Simulation summary

Q: What does DFT (LDA) give for CoCu10Ni in C2/m (remark: doubtful: it includes the strain energy of another functional's geometry)?
A: The energy of mixing from NiCu5 and CoCu5 in the C2/m structure is -0.760 meV/atom.